DFT results

Formula  Space group  Case  Method  Softest optical mode frequency at q = 0 (negative if unstable) [1/cm]  Direction-averaged optical dielectric constant  Orientationally averaged refractive index in the long-wavelength limit  Optical birefringence (extraordinary minus ordinary)
Ba2MgWO6  Fm-3m  on the lattice of Ba2CdWO6  PBEsol  88.61  4.516  2.125  0.000